First-principles data

We ran r2SCAN meta-GGA on CrPt2Pd in P4/mmm and found that its N(E) within ~0.4 eV of EF is 1.149 states/eV per atom, its spin polarisation in the vicinity of the Fermi level is 44.62 % and its maximum site-projected spin moment is 3.239 μ_B. When a neutral Al vacancy (site 9 of 9) in InAl9Sb10 in P1 (40-atom cell) is calculated with r2SCAN+D4, the theoretical largest energy gap near the Fermi level is 0.943 eV and the theoretical ε(lowest unoccupied) − ε(highest occupied) is 0.000 eV.